Calculated properties

Within DFT (r2SCAN), rhombohedral Pt₅Ba₈ (space group R3̄m) is found to have a bulk modulus K of 23 GPa.
Within DFT (r2SCAN), trigonal Zr₅K₄O₁₂ (space group P3̄m1) is found to have an electronic contribution to the dielectric constant from r2SCAN of 3.83.
orthorhombic Hf₃SbN (space group Cmcm) was studied in DFT (r2SCAN), where its calculated density equals 12.76 g/cm³, its energy above the convex hull of competing phases equals 28 meV atom⁻¹, its E_coh equals 6.35 eV/atom and its DOS(EF) equals 0.28 per eV per atom.
rhombohedral Bi₂Ti₃ (space group R3̄m) was studied in DFT (r2SCAN), where its formation energy per atom equals -0.23 eV/atom.
Within r2SCAN+rVV10, rhombohedral Pd₂Rh₃ (space group R3̄m) is found to have a net magnetization of 0.00 μ_B/atom.
A Hᵢ center in monoclinic Pt₂Ge₅ (space group C2/c) was studied in DFT (r2SCAN), where its binding energy Eb of one inserted H atom equals -0.66 eV, its partial atomic volume of a single added H atom equals 7.9 Å3 and its change in total magnetization of the cell upon insertion of one H atom equals 0.00 μB.
orthorhombic ScCuSrSe₃ (space group Cmcm) was studied in DFT (r2SCAN), where its calculated density equals 5.28 g/cm³, its energy above the convex hull of competing phases equals -29 meV atom⁻¹ and its E_coh equals 4.58 eV/atom.
Within r2SCAN, against HSE06's band edges, a Si_Se center in cubic Zn₃MgSe₄ (space group P4̄3m) is found to have an EC − ED of 1.87 eV, an acceptor transition level relative to the valence band maximum of 1.35 eV and a min(ET − EV, EC − ET) for the deepest defect level of 1.28 eV.
Within r2SCAN+rVV10, orthorhombic Cu₂BaSe₂ (space group Pnma) is found to have a calculated density of 6.59 g/cm³, an energy above the convex hull of competing phases of -6 meV atom⁻¹ and an E_coh of 4.24 eV/atom.
CTGS (TaGa₃Ca₃Si₂O₁₄) was studied in DFT (r2SCAN), where its highest longitudinal piezoelectric stress constant equals 0.20 C/m2, its maximum longitudinal piezoelectric strain coefficient equals 2.7 pC/N, its maximum longitudinal piezoelectric voltage coefficient equals 12.0 mV m/N, its largest shear piezoelectric strain constant equals 38.3 pC/N, its dh equals 0.0 pC/N and its max. k_t² equals 0.1 %.
monoclinic Re₂Dy₂Si₂B (space group C2/m) was studied in DFT (r2SCAN), where its formation energy per atom equals -0.69 eV/atom.
Within DFT (r2SCAN), a Cᵢ center in NiAs-type AlP is found to have a binding energy Eb of one inserted C atom of -2.32 eV, a partial atomic volume of a single added C atom of 16.3 Å3 and a change in total magnetization of the cell upon insertion of one C atom of 0.00 μB.